{"compound": "an O vacancy with added 2 H near the interface of amorphous HfO2 on amorphous SiO2", "system": "1.5 Å into the amorphous SiO2 from interface 1", "method": "TASK", "remark": "one site in one model; a metastable level in HSE06; includes a wider rearrangement of the stack; the same calculation in HSE06 missed its lab check", "trap energy E_T − E_V for the +1/0 transition, with respect to the a-HfO2 valence band [eV]": 1.89}
{"compound": "an O vacancy near the interface of amorphous HfO2 on amorphous Al2O3", "system": "5.0 Å into the amorphous Al2O3 from interface 1", "method": "HISS", "remark": "one site in one model; a metastable level in HSE06; includes a wider rearrangement of the stack; a lower state of another sort isn't counted; an unsure charge correction; a lower structure may be missing; the same calculation in HSE06 missed its lab check", "trap energy E_T − E_V for the +2/+1 transition, with respect to the a-HfO2 valence band [eV]": 4.53}